{"compound": "clean Si(100)-p(2×2) with buckled dimers", "system": "band of the rock of CH3 bonded to C (mixed with the rock of CH3 bonded to N; rock of CH2 bonded to C and N; the highest in wavenumber of 4 such; one mode per cell) at the reacting site after the step Hf(NEtMe)4 → Hf(NEtMe)3* + NEtMe*, 1.2 nm² cell", "method": "PBEsol", "remark": "not checked against measurements; the product may have lower forms; rough, from few k-points", "integrated IR absorption intensity per cell, summed over both in-plane polarisations [km/mol]": 45}
{"compound": "α-cristobalite SiO2(101) surface with 4.9 single silanol groups per nm²", "system": "band of the symmetric C-H stretch of CH3 bonded to N (4 modes per cell) at the reacting site after the step O-H* + SiMe2(NMe2)2 → O-SiMe(NMe2)2* + CH4, 1.6 nm² cell", "method": "r²SCAN+rVV10", "remark": "not checked against measurements; the product may have lower forms", "IR intensity per cell with the field normal to the surface [km/mol]": 98}